Computed values

Compound; Symmetry; Case; Method; Remark; Result
LiPd2Sb; Fm-3m, #225; -; DFT (r2SCAN); -; energy of formation -0.61 eV per atom
β-GaO(OH); Pmn21; -; r2SCAN+rVV10; without LO-TO splitting; top optical phonon 2721 cm⁻¹
titanium monotelluride; P-6m2, #187; -; DFT (r2SCAN); -; net moment 0.00 μB per atom
Sr2CdAs2; Pmmn; -; a calculation of effective masses (r2SCAN on HSE06's structure, without spin-orbit coupling); -; "hole mass in the lightest direction 0.11 mₑ; hole mass in the heaviest direction 1.05 mₑ; holes' distance to the next band at their edge 0.36 eV; electrons' least distance to the next band, among the states near their edge 0.23 eV; holes' least distance to the next band, among the states near their edge 0.29 eV; mean mass of the heavier carrier in r2SCAN 0.28 mₑ"
KVMoO6; Cc; gap: HSE06, wavelength: 589, thickness: 500; r2SCAN with independent particles and HSE06's gap, where absorption reaches 1 per μm; by direct transitions alone, 0.05 eV above the indirect gap; photon energy at which absorption reaches 1 per μm 3.84 eV
B2 OsAl; -; -; PBEsol with the coupling to phonons; -; Sommerfeld coefficient γ 4.33 mJ/(mol K²)
Lu3Pd3Sb2As; P-62m, #189; -; a learned potential, at 300 K with vibrations, on a structure that the potential relaxed and DFT didn't; -; volume at 300 K with vibrations by a learned potential 20.20 Å³ per atom
HfTiGaC; P-3m1, #164; -; isotropic Eliashberg theory in PBEsol; -; superconducting temperature by isotropic Eliashberg theory 0.0 K
Mg6AuGa2; P-62m; wavelength: 300, thickness: 10; DFT-PBEsol; -; "yellowness b* 0.00; chroma C* 2; share of sunlight that a flat surface absorbs 21 %; transmittance of daylight through a film 10 nm thick 17 %; width of the hyperbolic range of photon energy 0.00 eV; contrast of the reflectance between polarisations at 300 nm 0 points"
BaBi2Sb; P4/mmm, #123; wavelength: 633, thickness: 10; PBEsol, for the best-conducting or the mean polarisation; -; energy of the lowest plasmon for the best-conducting or the mean polarisation 10.76 eV
RbAu3S2; P-3m1, #164; -; r2SCAN+rVV10; -; "density 7.76 g/cm³; energy above competing phases -2 meV/atom; cohesive energy 3.54 eV/atom"
Hf2NCl2; P-3m1, #164; wavelength: 633, thickness: 10; PBEsol, for the best-conducting or the mean polarisation; -; energy of the lowest plasmon for the best-conducting or the mean polarisation 20.68 eV